First-principles data

- an isolated pair of neutral B and La atoms, lowest electronic state found, head-on collision, by centre-of-mass energy: scalar-relativistic CCSD(T) (remark: not checked against measurements) classical turning point at 1000 eV 0.4147 Å, classical turning point at 3000 eV 0.2612 Å